First-principles data

Q: What does rev-vdW-DF2 give for Ti(N(CH3)2)2(NH2) adsorbed on N/Ti-terminated TiN(100)?
A: The shortest bond from adsorbate Ti to surface N is 1.93 Å, the shortest bond from adsorbate Ti to surface Ti is 2.77 Å, the shortest bond from adsorbate N to surface Ti is 2.23 Å, the longest Ti-N bond length within the adsorbate is 2.07 Å and the C-N bond length within the adsorbate is 1.46 Å.